First-principles data

vdW-DF-cx run on GeSb4S7 (#12) finished: magnetic moment per atom = 0.00 Bohr magnetons per atom
r²SCAN run on Co2NbAl (P63/mmc) finished: bulk modulus K = 173 GPa
r2SCAN+U with independent particles and HSE06's gap run on CoGeTeO6 (#102), gap: HSE06, wavelength: 589, thickness: 500 finished: linear absorption coefficient at a wavelength of 589 nm = 0.06 per μm, maximum theoretical power conversion efficiency (PCE) of a solar absorber layer 500 nm thick = 6.5 %, IPA optical dielectric constant = 4.26
r2SCAN+U run on Pb2NiF6 (#139) finished: formation enthalpy = -2.49 eV/atom
HSE06 run on Cs6Ta5NbBrF35 (#1) finished: theoretical energy gap including spin-orbit interaction = 4.81 eV
r2SCAN+rVV10 run on NaSi3As3 (P63/m) finished: volume per atom = 27.2 Å^3/atom
HSE06 run on NaNpO4 (Cmmm) finished: theoretical energy gap = 2.79 eV
r2SCAN+rVV10 run on MgHg2ZnS4 (#121) finished: theoretical energy gap = 1.22 eV